Simulation summary

Q: What does LC-ωPBE-D3(BJ)/SMD//B3LYP-D4 give for Al–N bond cleavage in Al(OH)2(H2O)-NHAl(OH)2(H2O) (AlN cluster model) by acetic acid in aqueous solution (3 additional explicit waters, etchant concentration 1 mol/L, via initial coordination of the entering group to the metal) (remark: this method missed its lab check; the change with temperature is unreliable; rough, as its top isn't a saddle; the metal has fewer neighbors than in many solids, so may react far more easily than its film; the metal may hold too few waters; ωB97M-V's barriers on metals are below measured ones; forms with a further bridge, which can be much lower, were left out)?
A: The log10 of the Eyring rate constant per bond (s⁻¹) at 80 °C and 1 M etchant is 5.1.

Q: What does DLPNO-CCSD(T)/CBS//B3LYP-D4 plus ωB97M-V/SMD solvation give for the aqueous cleavage of the Si-N bond of SiF3-NHSiH3 (a cluster model of silicon nitride) by two HF (3 further explicit waters, etchant at 1 mol/L, its parts already together, associative path) (remark: this method missed its lab check; rough, as its top isn't a saddle; ωB97M-V's Si-N barriers are far below those from measured etch rates)?
A: The log10(k_Eyring/s⁻¹) per bond at 25 °C with 1 mol/L pre-associated etchant is 6.0.

Task: estimate the r2SCAN-D4/SMD//B3LYP-D4 result for the Si–N bond-breaking reaction of SiF3-N(SiH3)2 (a cluster representing silicon nitride) with F⁻ and NH4⁺ in water (microsolvated by 3 additional H2O, c(preassociated etchant) = 1 mol/L, associative path) (remark: this method missed its lab check; the change with temperature is unreliable; ωB97M-V's Si-N barriers are far below those from measured etch rates).
Answer: log10(k_Eyring/s⁻¹) per bond at 80 °C with 1 mol/L pre-associated etchant 7.8

Task: estimate the r2SCAN-D4/SMD//B3LYP-D4 result for the breaking of the Si–O linkage by H3PO4 in water for phosphosilicate glass modeled as the SiF3-OPO(OH)2 cluster (with 3 extra explicit water molecules and 1 M etchant, via an associative route) (remark: this method missed its lab check; the change with temperature is unreliable).
Answer: log10 of the Eyring rate constant per bond (s⁻¹) at 80 °C and 1 M etchant 7.6 and log10 of the Eyring rate constant per bond (s⁻¹) at 160 °C and 1 M etchant 8.6